[HISS] an O vacancy with added 2 H near the interface of amorphous SiO2 on amorphous InGaZnO4 (model 2), 3.2 Å into the amorphous InGaZnO4 from interface 1 (remark: one site in one model; the defect moves or rebonds away from this site; a lower state of another sort isn't counted; an unsure charge correction; a lower structure may be missing; the passivant doesn't stay bonded at the defect; not checked against measurements): E_reaction (passivation, H2 reservoir) at EF = E_midgap of amorphous InGaZnO4, negative for exothermic = -3.45 eV
[LAK on r2SCAN geometries] amorphous Ga-Zn oxide (Ga:Zn = 2:1), O atom (bonded to 3 Ga; to 2 Ga and 1 Zn without the defect; 2.02 Å from the defect) at an O vacancy holding one H (charge +1; as H on metal; the missing O was bonded to 2 Ga and 1 Zn; nearest metals Ga at 1.6 Å, Zn at 1.9 Å, Ga at 2.1 Å, Zn at 3.4 Å and Zn at 3.7 Å) (remark: such values missed their lab check; a learned potential made the glass): ¹⁷O quadrupole coupling constant (C_Q) = 4.89 MHz